DFT (LDA) gives a rutile TiO2 supercell (16 formula units) containing 1 oxygen vacancy and 1 Zn substituting for Ti (lowest-energy config. found, stress = 0, SG Cm) (remark: not checked against measurements) a theoretical band gap of 1.98 eV.
DLPNO-CCSD(T)/CBS//B3LYP-D4 plus ωB97M-V/SMD solvation gives the aqueous cleavage of the Si-N bond of SiCl(OH)2-NHSiH3 (a cluster model of nitride with leftover Cl) by water (3 further explicit waters, in pure water, associative path) (remark: this method missed its lab check; the change with temperature is unreliable; ωB97M-V's Si-N barriers are far below those from measured etch rates) a log10 of the Eyring rate per bond in s⁻¹ (80 °C, in pure water) of 1.5 and a log10 of the Eyring rate per bond in s⁻¹ (160 °C, in pure water) of 1.8.
DFT (r2SCAN) predicts that O-deficient orthorhombic Pca2_1 ZrO2 with uncompensated vacancies on 4.69% of the O sites (zero stress, Zr32O61 supercell, single domain, axis 1 ∥ long axis, axis 3 ∥ P (fluorite reference)) (remark: not checked against measurements) has an elastic constant C11 of 350 GPa, an elastic constant C22 of 361 GPa, an elastic constant C33 of 325 GPa, an elastic constant C23 of 113 GPa, an elastic constant C13 of 102 GPa and an elastic constant C12 of 140 GPa.
r²SCAN+rVV10//rev-vdW-DF2 gives CH3* → CH2* + H* on the Si-terminated CoSi2(111) surface (remark: the same calculation in rev-vdW-DF2 missed its lab check) an activation barrier from the adsorbed reactant of 0.67 eV.
RPBE//rev-vdW-DF2 gives the surface reaction CH3CHCH_ads → CH3CCH_ads + H_ads on single-crystal Ru(10-11) (remark: not checked against measurements) a reaction energy (each species adsorbed separately) of -0.50 eV.
ωB97M-V without VV10//ωB97X-D3(BJ) predicts that gaseous ZnCpCl (name: chloro(cyclopentadienyl)zinc) has a dipole moment of 3.10 D.
transition-state theory on r²SCAN+rVV10 gives the reaction SiH3(NiPr2) → SiH2(NiPr2)* + H* (SiH3(NiPr2) = (diisopropylamino)silane) on clean (111) surface of copper (0.88 nm² supercell, gas pressure 10 Pa) (remark: this method missed its lab check on sticking probabilities; no saddle was found) a log10 of the reaction probability per collision (250 °C) of 0.0.
DFT (r2SCAN) gives the junction of (110)-oriented bcc molybdenum with (0001)-oriented C40-phase TaSi2 (bottom-to-top order, 11:4 surface-cell match, maximum strain 2.2%, 11° twist between close-packed rows of successive crystals) (remark: an idealized interface) an interlayer spacing (between the lower Mo and the upper TaSi2) of 2.29 Å, a shortest Mo-Si distance (between the lower Mo and the upper TaSi2) of 2.46 Å and a shortest Mo-Ta distance (between the lower Mo and the upper TaSi2) of 2.66 Å.